| Formula | System | Theory | Remark | log10 of the reactive sticking coefficient at 300 °C, neglecting site blocking by the layer |
|---|---|---|---|---|
| reaction Ru(acac)3* → Ru(acac)2* + acac* on Al-terminated RuAl(100) precovered with 1.2 acac per nm² | 1.61 nm² cell, acac: acetylacetonate | harmonic transition-state theory on RPBE//rev-vdW-DF2 | the path may rise further; any barrier to entering the layer is left out; only an estimate, as no saddle converged; may be too fast, as any rise to the separated fragments isn't counted | -7.2 |